HSE06 predicts that an O vacancy (charge +1; the missing O was bonded to 1 Ga and 2 Zn; nearest metals Ga at 1.8 Å, Zn at 2.6 Å, Zn at 2.8 Å, In at 3.0 Å and Ga at 3.7 Å) in amorphous InGaZnO4 with a low mass density of 4.75 g cm⁻³ (remark: not checked against measurements; a learned potential made the glass) has an energy relative to the mean of the two neighbouring charge states (positive if this form is never stable) of 0.25 eV.